reaction of the F⁻ ion with Si(SiH<sub>3</sub>)(OH)<sub>2</sub>-H (a cluster model of Si) in water that breaks the Si-H bond, 1 M etchant, 3 more waters treated explicitly, associative channel / r2SCAN-D4/SMD//B3LYP-D4 (remark: this method missed its lab check; the change with temperature is unreliable) / log10(k<sub>Eyring</sub>/s⁻¹) per bond at 80 °C with 1 mol/L etchant: 3.4